crystal & symmetry & system & theory & remark & result \\
\hline
SiC & - & P migration by the interstitial mechanism, 4H, charge -1 & CCSD(T) embedded in RPA+ & this method missed its lab check & migration barrier (within the (0 0 1) plane) 1.30 eV \\
zinc-blende AlAs & F-43m & As-vacancy-assisted migration of As-site Se, charge state -2 & r²SCAN & - & migration barrier (in all three dimensions) 2.82 eV; top of the highest hop in which the guest moves 2.44 eV \\
wurtzite AlN & P6$_{3}$mc & $\mathrm{B_{i}}$ diffusion, charge state +3 & HSE06 & - & migration barrier (within the (0 0 1) plane) 1.13 eV \\
SnTe & Pnma & $\mathrm{Sn_{i}}$ diffusion, ion charge: 2, path: the easiest & HSE06 on a learned potential's paths & - & migration barrier 0.12 eV \\
bixbyite Y$_{2}$O$_{3}$ & - & $\mathrm{Na_{i}}$ diffusion, charge state +1 & RPA+ on r2SCAN's orbitals & this method missed its lab check & migration barrier (in all three dimensions) 1.14 eV \\
Al2O3 & C2/m & Ru migration by the interstitial mechanism, θ-phase, charge +1, unpaired electrons: 1 & HSE06 & - & migration barrier (along [0 1 0]) 0.57 eV \\
monoclinic HfO$_{2}$ & P2$_{1}$/c & $\mathrm{F_{i}}$ diffusion, charge state -1 & r²SCAN & - & migration barrier (within the (1 0 0) plane) 1.52 eV; upper bound on the migration barrier (in all three dimensions) 2.41 eV \\
rutile GeO$_{2}$ & - & O vacancy ($\mathrm{V_{O}}$) diffusion, charge state +2 & CCSD(T) embedded in RPA+ & not checked against measurements & migration barrier (one hop, over the third shortest distance, 2.87 Å) 2.90 eV \\
wurtzite ZnO & - & $\mathrm{Mg_{i}}$ diffusion, charge state +2 & CCSD(T) embedded in RPA+ & this method missed its lab check & migration barrier (within the (0 0 1) plane) 1.00 eV \\
wurtzite GaN & P6$_{3}$mc & Ga-vacancy-assisted migration of Ga-site Zr, charge state -2 & r²SCAN & - & migration barrier (in all three dimensions) 2.61 eV; top of the highest hop in which the guest moves 0.62 eV \\
ordered zinc-blende Si$_{0.5}$Ge$_{0.5}$ & - & $\mathrm{Zn_{i}}$ diffusion, charge state +2 & r²SCAN & - & migration barrier (in all three dimensions) 0.33 eV \\
zircon-type ZrSiO$_{4}$ & I4$_{1}$/amd & $\mathrm{Cl_{i}}$ diffusion, charge state +1 & HSE06 & - & migration barrier (along [0 0 1]) 0.22 eV \\
wurtzite BeO & - & O vacancy ($\mathrm{V_{O}}$) diffusion, charge state +2 & r²SCAN & not checked against measurements & migration barrier (one hop, over the second shortest distance, 2.69 Å) 2.49 eV \\
BN & - & In migration by the interstitial mechanism, zinc-blende, charge +1 & RPA+ on r2SCAN's orbitals & this method missed its lab check & migration barrier (in all three dimensions) 6.63 eV \\
fcc Cu & - & Cu vacancy ($\mathrm{V_{Cu}}$) diffusion, path: the easiest & r2SCAN on a learned potential's paths & - & migration barrier 0.80 eV \\
diamond-cubic Si & - & Si-vacancy-assisted migration of Si-site O, charge state -2 & CCSD(T) embedded in RPA+ & In HSE06 the form with 2 unpaired electrons is 0.09 eV lower, and its own barrier is 1.96 eV; HSE06's gap at that k-point is only 0.34 eV in one structure, and the RPA is unsure at small gaps; The program warned of gap_may_close; The program warned of embedding_orbital_count_uncertain and gap_may_close; this method missed its lab check & migration barrier (in all three dimensions) 1.57 eV \\